DFT results

With r²SCAN+SOC, we obtain for a rhombohedral BaZn2Al(11-20) slab in #166 (6.6 Å film) (remark: doubtful: it includes the strain energy of another functional's geometry) a surface energy of 0.68 J/m².
Calculations on a bismuth-for-magnesium substitution (Bi_Mg) in cubic magnesium peroxide in #205 (1 in 16) with optB88-vdW (remark: doubtful: it includes the strain energy of another functional's geometry) yield a substitution energy of 5.14 eV.
With LDA, we obtain for a lithium-for-palladium substitution (Li_Pd) (4-fold site) in tetragonal ScPd7Ga2 in #139 (7.14% Li) a density of states within about 0.4 eV of the Fermi level of 0.273 states/eV per atom.
With r²SCAN+D3(BJ), we obtain for a neutral Mo vacancy (site 2 of 2) in WMo3S8 in P-6m2 (48-atom cell) (remark: doubtful) a net spin moment of the cell of 1.987 μB.
With PBEsol, we obtain for a (10-11) film of Ta7Cr6 (about 8 Å thick, with Fe for the outermost Cr) a density of states within about 0.2 eV of the Fermi level of 1.197 states/eV per atom, a spin polarisation near the Fermi level of 1.12 % and a largest spin moment on one atom of 1.922 μB.
With PBEsol, we obtain for a (10-10) film of Mn3Cu4Ge2 (about 12 Å thick (on the ordered crystal's own axes), with Ni for the outermost Cu) a magnetic moment of 1.08 μB per atom.
Calculations on rhombohedral Lu2MoWN6 in #146 with HSE06 yield an energy of mixing from LuWN3 and LuMoN3 in the R3c structure of 3.297 meV/atom.
With r²SCAN, we obtain for the (110) surface of Y2HfP3 in I4/mmm (13.6 Å film) a surface energy of 0.74 J/m².